formula  symmetry  system  theory  remark  volume [Å³/atom]
ZrTi$_2$SnS$_8$  C2/m  +1.5% uniaxial strain along [100]  GFN1-xTB (tight binding)  doubtful: it relaxed to a cell whose proportions differ from the given one's by over 8%  18.1
WTiO$_4$  Cmmm  at 2 GPa  PET-OMAD-S (machine-learned potential)  -  10.7